Crystal & Space group & System & Method & Result \\
\hline
ThOI$_{2}$ & R3m & atomically thin sheet, 1-layer & HSE06+D3(BJ) & ionization energy 6.41 eV \\
pyrochlore V$_{2}$Y$_{2}$O$_{7}$ & - & Mg atom occupying a vanadium lattice site, sublattice concentration 1/8 & r²SCAN & lattice constant a 10.01 Å; mean distance from the doped site to its 6 nearest neighbours 2.045 Å; change in volume per atom 0.246 % \\